Calculated properties

| Crystal | Space group | Theory | G [GPa] | Modulus of elasticity in tension [GPa] | Poisson's ratio | ρ [g/cc] | Bulk modulus [GPa] | Universal anisotropy factor AU |
|---|---|---|---|---|---|---|---|---|
| Cu2Na2O11Si4 | P-1 | r²SCAN | 34.2 | 86.8 | 0.27 | 2.92 | 49.5 | 3.4 |